First-principles data

Formula, Symmetry, System, Functional, Remark, Result
MnFe4Pt3, Pmm2, -, TASK, not the ground state, density of electronic states g(E) within roughly 0.2 eV on either side of the Fermi level 0.631 states/eV per atom; spin polarization P close to the Fermi level -62.44 %; max. atomic spin moment ms 3.807 μ_B
Sc2ZrO, P63/mmc, -, MS2, -, density of electronic states g(E) within roughly 0.2 eV on either side of the Fermi level 0.805 states/eV per atom
Zr6CrAs2, P-62m, pressure: 10 GPa, r²SCAN, -, density of electronic states g(E) within roughly 0.2 eV on either side of the Fermi level 0.722 states/eV per atom
RuPd2NiSi4, Pm, "ε_[010] = +0.5%, uniaxial", r²SCAN+rVV10, -, density of electronic states g(E) within roughly 0.2 eV on either side of the Fermi level 0.221 states/eV per atom
ZnGeSe, P3m1, -, GGA-PBEsol, -, density of electronic states g(E) within roughly 0.2 eV on either side of the Fermi level 0.326 states/eV per atom; avg. Fermi velocity vF 8.334 10⁵ m/s; GH 33.15 GPa; Hill Young's modulus EH 85.33 GPa; elastic stiffness constant C11 107.6 GPa; elastic stiffness constant C12 31.10 GPa
MoPd8, I4/mmm, -, r²SCAN-L, "doubtful: the average over energy may be far from the value at the Fermi level itself, and can even change the other way", density of electronic states g(E) within roughly 0.2 eV on either side of the Fermi level 0.867 states/eV per atom
TaV2, Cmmm, -, vdW-DF-C09, -, density of electronic states g(E) within roughly 0.2 eV on either side of the Fermi level 1.591 states/eV per atom
SnHfMoS6, P3m1, pressure: 6 GPa, HSE, -, density of electronic states g(E) within roughly 0.2 eV on either side of the Fermi level 0.133 states/eV per atom
TaAl8, I4/mmm, -, r²SCAN, -, density of electronic states g(E) within roughly 0.2 eV on either side of the Fermi level 0.523 states/eV per atom
Hf2NbGe2, P4/mbm, -, revTPSS, -, density of electronic states g(E) within roughly 0.2 eV on either side of the Fermi level 0.455 states/eV per atom
LuScSb, I4/mmm, -, PBEsol+SOC, -, density of electronic states g(E) within roughly 0.2 eV on either side of the Fermi level 1.244 states/eV per atom
HfCu2Zn, P4/mmm, keeping the TiCu2Zn lattice, GGA-PBEsol, -, density of electronic states g(E) within roughly 0.2 eV on either side of the Fermi level 0.529 states/eV per atom; avg. Fermi velocity vF 6.484 10⁵ m/s; GH 58.30 GPa; Hill Young's modulus EH 158.7 GPa; elastic stiffness constant C11 229.1 GPa; elastic stiffness constant C12 160.0 GPa
TiCr5Ga2, P-4m2, -, MS-PBEl, -, density of electronic states g(E) within roughly 0.2 eV on either side of the Fermi level 0.659 states/eV per atom
TaNi7, C2/m, -, r²SCAN, -, density of electronic states g(E) within roughly 0.2 eV on either side of the Fermi level 0.955 states/eV per atom; spin polarization P close to the Fermi level -52.50 %; max. atomic spin moment ms 0.677 μ_B
CoIr3Ge2, P-6m2, pressure: 6 GPa, r²SCAN, -, density of electronic states g(E) within roughly 0.2 eV on either side of the Fermi level 0.567 states/eV per atom
Ti2WSe6, C2/m, -, TASK, -, density of electronic states g(E) within roughly 0.2 eV on either side of the Fermi level 0.491 states/eV per atom